DFT results

DFT-r2SCAN gives Ba4Cu2O4IClBr2 (Amm2) a mean distance from I to its 5 nearest neighbours of 3.539 Å.